We ran PET-OMat-S (machine-learned potential) on Al3Co4 (I4/mmm, no. 139) (remark: without LO-TO splitting) and found that its highest-frequency Γ mode without LO–TO splitting is 359 cm⁻¹.
We ran rev-vdW-DF2 on AlSb2Sc (P6_3mc, no. 186) and found that its D(E) averaged from about 0.2 eV below to about 0.2 eV above E_F is 0.200 states/eV per atom.